Simulation summary

Calculations on cubic Ga₁₂Mo (Im3̄, No. 204) with r2SCAN (remark: doubtful) yield an average DOS within approximately ±0.4 eV of the Fermi level of 0.214 states/eV per atom, a modulus of rigidity (Hill average) of 56.35 GPa, a Hill Young's modulus E_H of 138.6 GPa, a C11 of 153.6 GPa, a C12 of 51.42 GPa and a C44 of 60.15 GPa. With r2SCAN+SOC, we obtain for orthorhombic Pt₄Si₄TiZr₂ (Immm, No. 71) (+2.4% uniaxial strain along [010], other dimensions held) an average DOS within approximately ±0.4 eV of the Fermi level of 0.358 states/eV per atom.